{"formula": "Li₂Ga₂TeSe₃", "sg": "Fmm2", "xc": "r2SCAN+rVV10", "remark": "doubtful: it includes the strain energy of another functional's geometry", "mixing energy relative to LiGaSe₂ and LiGaTe₂ in the P-4m2 structure [meV/atom]": 9.882}
{"formula": "In₃AlN₄", "sg": "Cm", "xc": "DFT (r2SCAN)", "average volume per atom [Å³ per atom]": 14.2}
{"formula": "LuGa₂AlO₆", "sg": "R3", "xc": "DFT (PBEsol)", "length of lattice vector a [Å]": 5.091, "lattice parameter c [Å]": 13.58}
{"formula": "BaMgSi (1 0 0)", "sg": "P4/nmm", "case": "4.6 Å thick film", "xc": "rev-vdW-DF2", "ionization potential [eV]": 2.26}
{"formula": "MoVS₄", "sg": "P-6m2", "case": "neutral v_S (next to 3 Mo), 24-atom simulation cell", "xc": "HSEsol", "total magnetic moment per cell [μB]": 3.964, "highest spin magnetic moment among all atomic sites [μB]": 0.968}
{"formula": "monoclinic AlGaO₃ (1 0 0)", "case": "5.9 Å thick film", "xc": "DFT (PBE)", "surface energy [J/m²]": 0.58}
{"formula": "MnPtSe4", "case": "sheet", "xc": "WC", "calculated band gap [eV]": 0.25}
{"formula": "Ti₄HgPbC₂", "sg": "P-6m2", "xc": "DFT (PBEsol)", "length of lattice vector a [Å]": 3.136, "lattice parameter c [Å]": 13.87}